Simulation summary

## InAl2P3 [P3m1, #156], neutral aluminum monovacancy (site 1 of 4), vs. pure elements, 48 atoms/cell
HSE results
remark: doubtful: it includes the strain energy of another functional's geometry
formation energy E_f: 5.51 eV

## lizardite-1T (Mg3H4Si2O9)
DFT-LDA results
remark: doubtful: it includes the strain energy of another functional's geometry
formation energy from the elements: -2.52 eV atom⁻¹
experimental value: Mg3H4Si2O9 (chrysotile): formation enthalpy = -4366 kJ/mol (298 K)

## Hf2ZrV2Se10 [C2/m, #12]
r2SCAN+D3(BJ) results
cell parameter a: 13.77 Å
b: 3.636 Å
c: 13.96 Å
ρ: 6.365 g cm⁻³
average nearest-neighbor distance: 2.581 Å
cell angle beta (conventional cell): 91.37 °

## NaSrCuF6 [P312, #149], neutral interstitial argon atom, simulation box of 27 atoms
HISS results
computed widest gap in the density of states around E_F: 4.725 eV
computed HOMO-LUMO energy gap ΔE_HL: 4.233 eV
total spin moment m_s of the cell: 6 μB
maximum site-projected spin moment: 1.355 μB

## Fe2CoNi4 [I4/mmm, #139]
GGA-PBEsol results
V/N: 10.6 Å³ per atom

## MnGa2O4 (manganese gallium oxide) [C2/m, #12]
DFT-LDA results
remark: not the ground state
net spin moment: 0.71 μB/atom

## Mg2HfPd9 [P4/mmm, #123], cadmium at the magnesium position, 1 of 4 replaced
BEEF-vdW results
energy of substitution: 0.86 eV

## LaAu6 [C2/c, #15], neutral lanthanum monovacancy, simulation box of 28 atoms
BEEF-vdW results
N(E) within ~0.4 eV of E_F: 0.364 states/eV per atom